First-principles data

## ZnRh₉Nb₂ [#123]
DFT-r2SCAN results
ΔE_f: -0.44 eV atom⁻¹

## Ti₅Zr₃Si₈ [#6]
TPSS results
DOS within ~0.4 eV of E_F: 0.377 states/eV per atom

## Hf4SeS [Amm2]
r2SCAN+SOC results
DOS within ~0.4 eV of E_F: 0.431 states/eV per atom

## Al₄Pd₂LaSi [#129], Pd-site Li (5-fold site), 1-in-8 replacement
DFT-r2SCAN results
lattice parameter along the a axis: 5.990 Å
c lattice constant: 8.274 Å
average nearest-neighbor distance at the 5-coordinate dopant site: 2.613 Å
relative change in volume per atom: 0.280 %

## CaMg2S3 [P-3m1], (10-10) surface, 9.8 Å film
PBEsol+D3 results
ionisation energy: 3.99 eV

## Mg₂C₃ [#12], (010) surface plane, slab thickness = 9.3 Å
r2SCAN+rVV10 results
CBM depth below vacuum: 2.28 eV

## Ni₂CoY₃ [#123], neutral Co-on-Y antisite defect (next to 8 Ni), 24-atom supercell, referenced to the pure elements
DFT-PBEsol results
formation energy E_f: 2.17 eV

## Al₁₁RhCa [#2], neutral Al self-interstitial, 26-atom host supercell
DFT-r2SCAN results
greatest distance moved by any host atom: 1.927 Å

## BiCo₃La₃ [#176], (0001) surface plane, slab thickness = 8.5 Å
DFT-HSE06 results
remark: doubtful: it includes the strain energy of another functional's geometry
γ_surf: 1.47 J/m^2

## Rh₂CoS₄ [#227]
DFT-HSE06 results
theoretical energy band gap: 0.00 eV

## SiAs2, sheet
vdW-DF3-opt1 results
ionisation energy: 5.50 eV

## Al₂NiPt [#119], Pt-site Zn, 1-in-9 replacement
DFT-r2SCAN results
substitution energy: 1.74 eV

## SnZrS₂Te₂ [#156], Sn-site In (next to 6 S), 1-in-8 replacement
rVV10 results
substitution energy: -0.35 eV

## orthorhombic BaSi₂ [#62], Si-site W (site 2 of 3), 1-in-16 replacement
DFT-r2SCAN results
cell spin magnetic moment: 4 Bohr magnetons
maximum spin magnetic moment on a single atom: 1.847 Bohr magnetons

## NaSrGaF6 [P312]
DFT-PBEsol results
elastic constant C13: 43.69 GPa
elastic constant C33: 70.76 GPa
elastic constant C44: 36.62 GPa
Poisson's ratio (Hill): 0.308

## SnZnAu₂Sr [#119], (100) surface plane, slab thickness = 4.4 Å
DFT-HSE06 results
DOS within ~0.2 eV of E_F: 0.602 states/eV per atom

## Cu₄PtTi [#216], Ti-site Sc, 1-in-4 replacement
DFT-r2SCAN results
DOS within ~0.4 eV of E_F: 0.480 states/eV per atom

## Ga₅InP₄As₂ [#21], As-site Si, 1-in-4 replacement
DFT-HSE06 results
remark: doubtful: it includes the strain energy of another functional's geometry
substitution energy: 2.01 eV

## TaNb4Fe [C2/m]
PET-OMat-S (machine-learned potential) results
bulk elastic modulus: 183 GPa

## AlCu₅AgPt [#160], (112̄0) surface plane, slab thickness = 4.2 Å
DFT-PBEsol results
electron work function: 4.74 eV

## AuBa₂Sb [#123], neutral Sb self-interstitial, 32-atom host supercell
DFT-HSE06 results
DOS within ~0.4 eV of E_F: 0.308 states/eV per atom

## FrK2NbO4 [I-42m]
DFT-PBEsol results
elastic constant C13: 25.02 GPa
elastic constant C33: 33.07 GPa
elastic constant C44: 10.39 GPa
Poisson's ratio (Hill): 0.355
longitudinal wave velocity of the polycrystalline aggregate: 3.228 km/s
polycrystalline transverse sound velocity: 1.532 km/s

## SnCdTl₂Cl₆ [#146], Sn-site Cu, 1-in-4 replacement
DFT (LDA) results
theoretical largest gap near E_F: 1.911 eV
theoretical energy gap between occupied and unoccupied states: 0.000 eV

## SnPbTe₂ [#38], two-dimensional (2D) nanosheet, 2 ML
HSE06@PBE results
theoretical energy band gap: 0.86 eV